Simulation summary

Formula & Case & Method & Remark & Result \\
\hline
reaction Ir(C2H4)2(Cp)* → Ir(C2H4)(Cp)* + C2H4* on Ir(211) precovered with 7.7 O per nm² & 1.82 nm² cell & optB88-vdW//rev-vdW-DF2 & the same calculation in rev-vdW-DF2 missed its lab check on clean surfaces' barriers & E$_{TS}$ − E$_{IS}$, with the adsorbed reactant as initial state 0.79 eV; transition-state energy referenced to the vapor-phase reactant -1.40 eV \\
HCOOH* → CHOH* + O* on Ru(0001) precovered with 2.0 CH$_{2}$CHCHCH$_{2}$/nm² & 1.02 nm² cell & rev-vdW-DF2 & this method missed its lab check on clean surfaces' barriers & E$_{TS}$ − E$_{IS}$, with the adsorbed reactant as initial state 0.77 eV; coverage-induced shift of the transition-state energy from its clean-surface value, both relative to the gas phase 0.19 eV \\
scission of surface-bound RhCl(PF3)2 into surface-bound RhCl(PF3) and PF3 on Rh(111) predosed with H to 12.7 atoms/nm² & A = 1.57 nm² & r²SCAN+rVV10//rev-vdW-DF2 & the same calculation in rev-vdW-DF2 missed its lab check on clean surfaces' barriers; the barrier may be too high, as the path starts above the reactants' lowest state; the slab's lower magnetic state isn't used & E$_{TS}$ − E$_{IS}$, with the adsorbed reactant as initial state 0.55 eV; transition-state energy referenced to the vapor-phase reactant -2.75 eV; coverage-induced shift of the transition-state energy from its clean-surface value, both relative to the gas phase 0.92 eV \\
Si$_{2}$H$_{6}$* → 2 SiH$_{3}$* on Br-precovered Mo(110) (3.6 Br/nm²) & 1.12 nm² cell & rev-vdW-DF2 & this method missed its lab check on clean surfaces' barriers; an adsorbate has partly split; it may split as it lands; the barrier may be far too high, as the path may not begin at the reactant's lowest pose; only an estimate, as no saddle converged & E$_{TS}$ − E$_{IS}$, with the adsorbed reactant as initial state 0.42 eV \\